First-principles data

Crystal  Symmetry  System  Functional  Maximum host-atom displacement [Å]
trigonal AlGa4InN6  P3m1  neutral Ga self-interstitial (Ga_i), periodic cell with 36 atoms  PBE  1.218
monoclinic MoSi6TaW  Cm  neutral interstitial H (H_i), periodic cell with 27 atoms  r2SCAN  0.121
monoclinic As3Mg6Sb  Cm  neutral interstitial O (O_i), periodic cell with 30 atoms  r2SCAN  1.863
hexagonal C2GeSi  P6_3mc  neutral Ge self-interstitial (Ge_i), periodic cell with 32 atoms  PBEsol  2.306
trigonal PtSSe  P3m1  neutral interstitial H (H_i), periodic cell with 24 atoms  PBE+D3(BJ)  0.588
trigonal MoReS3Te  P3m1  neutral Re self-interstitial (Re_i), periodic cell with 24 atoms  PBE+D3(BJ)  1.646
trigonal Nb2SSe3  P3m1  neutral interstitial B (B_i), periodic cell with 24 atoms  r2SCAN+D3(BJ)  0.159
trigonal Pb6SSe3Te2  P3m1  neutral interstitial Cu (Cu_i), periodic cell with 48 atoms  PBEsol  0.371
CSnTi2 MAX phase  P6_3/mmc  neutral Ti self-interstitial (Ti_i), periodic cell with 32 atoms  PBE  0.345
HfZrO4  P-4m2  neutral Zr interstitial, 24-atom cell  PBEsol  0.194
rhombohedral aluminum oxide  R3m  neutral Al self-interstitial (Al_i), periodic cell with 35 atoms  PBE  2.122
triclinic magnesium metatitanate  P-1  neutral Mg self-interstitial (Mg_i), periodic cell with 30 atoms  r2SCAN  0.752
triclinic Bi3Sb3Se4Te5  P1  neutral Se self-interstitial (Se_i), periodic cell with 30 atoms  r2SCAN+D3(BJ)  1.240
ilmenite-type zinc metatitanate  R-3  neutral interstitial Li (Li_i), periodic cell with 40 atoms  PBEsol  0.335
MgInAlO4  Imma  neutral O interstitial, 28-atom cell  r2SCAN  0.821
tetragonal scheelite BVO  -  neutral vanadium self-interstitial, periodic cell with 24 atoms  r2SCAN  0.402
trigonal InN3ScY  P3m1  neutral interstitial Li (Li_i), periodic cell with 24 atoms  PBEsol  0.247
trigonal Ge5Si3  P3m1  neutral interstitial Kr (Kr_i), periodic cell with 32 atoms  r2SCAN  2.459
In2AsSb  P3m1  neutral Cu interstitial, 36-atom cell  r2SCAN  0.067
trigonal Cd3S2Se  P3m1  neutral Cd self-interstitial (Cd_i), periodic cell with 24 atoms  PBE  0.311
rhombohedral ferric sulfide  R-3c  neutral interstitial H (H_i), periodic cell with 30 atoms  PBE  0.219
GaAl5P2As4  Cm  neutral As interstitial, 36-atom cell  PBE  1.091
tetragonal Al2AsP  P-4m2  neutral interstitial Li (Li_i), periodic cell with 64 atoms  PBEsol  0.155
Si2GeC  P-4m2  neutral C-on-Si antisite, 32-atom cell  PBEsol  0.361